First-principles data

[PBEsol] tungsten monocarbide (WC) [Cmcm]: lowest optical phonon frequency at Γ (imaginary shown as negative) = 101.1 cm⁻¹
[r2SCAN] trilithium niobate (Li3NbO4) [I4/mmm]: lowest optical phonon frequency at Γ (imaginary shown as negative) = -149.7 cm⁻¹, average electronic part of the relative permittivity = 4.509, direction-averaged n(0) = 2.123
[r2SCAN] CaCuF6 [R-3], +1.6% biaxial strain in the (0001) plane, other dimensions held: lowest optical phonon frequency at Γ (imaginary shown as negative) = -379.8 cm⁻¹
[HSE06] RhPt5 [C2/m], +1.2% uniaxial strain along [100]: lowest optical phonon frequency at Γ (imaginary shown as negative) = 76.91 cm⁻¹
[vdW-DF2] titanium ruthenium rhodium germanide (TiRuRhGe) [F-43m], lattice fixed to that of MnRuRhGe: lowest optical phonon frequency at Γ (imaginary shown as negative) = 95.80 cm⁻¹
[PBEsol] strontium hafnium fluoride (SrHfF6) [Fm-3m]: lowest optical phonon frequency at Γ (imaginary shown as negative) = 29.48 cm⁻¹, average electronic part of the relative permittivity = 1.901, direction-averaged n(0) = 1.379, birefringence (ne − no) = 0.000
[LDA] MgHg3S4 [P3m1]: lowest optical phonon frequency at Γ (imaginary shown as negative) = 22.50 cm⁻¹
[r2SCAN] MgPbF6 [R-3]: lowest optical phonon frequency at Γ (imaginary shown as negative) = 123.3 cm⁻¹
[PBEsol] Hf3PtCu2 intermetallic [P4/mmm]: lowest optical phonon frequency at Γ (imaginary shown as negative) = 63.18 cm⁻¹
[PET-OMAD-S (machine-learned potential)] sodium calcium lead bromide (Na2CaPbBr6) [R3]: lowest optical phonon frequency at Γ (imaginary shown as negative) = 43.15 cm⁻¹
[PBEsol] ScNbRu4 intermetallic [F-43m]: lowest optical phonon frequency at Γ (imaginary shown as negative) = 19.57 cm⁻¹
[HSEsol] Ti2ZnPb intermetallic [P4/mmm], lattice fixed to that of Ti2ZnGa: lowest optical phonon frequency at Γ (imaginary shown as negative) = 168.5 cm⁻¹
[WC] ZrTe [P-6m2], +0.75% uniaxial strain along [11-20]: lowest optical phonon frequency at Γ (imaginary shown as negative) = 200.1 cm⁻¹
[HSE06] Hf2Rh [P-3m1]: lowest optical phonon frequency at Γ (imaginary shown as negative) = 92.05 cm⁻¹
[PBEsol] CaZn3Al [I4mm], at 2 GPa: lowest optical phonon frequency at Γ (imaginary shown as negative) = 74.26 cm⁻¹
[PBEsol] HfPt intermetallic [Pmma]: lowest optical phonon frequency at Γ (imaginary shown as negative) = 50.87 cm⁻¹